Calculated properties

DFT (r2SCAN) predicts that NiPd₂Sn₈ in No. 2 has an average Ni Bader charge of -0.56 e, an average Pd Bader charge of -0.74 e and an average Sn Bader charge of 0.26 e.
DFT (r2SCAN) predicts that LaAs₃ in No. 12 has an average La Bader charge of 1.61 e and an average As Bader charge of -0.54 e.